Simulation summary

We ran optB88-vdW on rev-vdW-DF2 geometries on an ordered monolayer of the carboxylic acid C13H23F3O2 (R-COOH → RCOO* + H*, R = 12,12,12-trifluorododecyl, H* on a surface anion) on clean (101) facet of anatase-phase TiO₂ (3.88 molecules per nm², 3 per cell) (remark: not checked against measurements; protons moved, so the layer isn't quite the equation's product) and found that its SAM formation energy per molecule vs the unfunctionalized surface and gas-phase precursor (negative if exothermic) is -2.78 eV. When an ordered monolayer of the amine C4H11N (R-NH2 → RNH2*, R = butyl) on uncoated TiN(100) substrate (3.74 molecules per nm², 1 per cell) is calculated with optB88-vdW on rev-vdW-DF2 geometries (remark: not checked against measurements), the SAM formation energy per molecule vs the unfunctionalized surface and gas-phase precursor (negative if exothermic) is -1.29 eV. We ran r2SCAN+rVV10 on rev-vdW-DF2 geometries on an ordered monolayer of the phosphonic acid C18H39O3P (R-PO(OH)2 → RPO3H* + H*, R = octadecyl, H* on a surface anion) on bare tetragonal SrTiO3(001), SrO-ended (2.2 molecules per nm², 2 per cell) (remark: not checked against measurements; protons moved, so the layer isn't quite the equation's product; includes a rearrangement of the surface) and found that its SAM formation energy per molecule vs the unfunctionalized surface and gas-phase precursor (negative if exothermic) is -4.93 eV. When an ordered monolayer of the sulfonic acid C6H6O3S (R-SO3H → RSO3* + ½ H2, R = phenyl) on pristine (111) facet of Ir (5.24 molecules per nm², 2 per cell) is calculated with BEEF-vdW on rev-vdW-DF2 geometries (remark: not checked against measurements; a thicker slab probably binds a little more strongly), the SAM formation energy per molecule vs the unfunctionalized surface and gas-phase precursor (negative if exothermic) is -0.47 eV.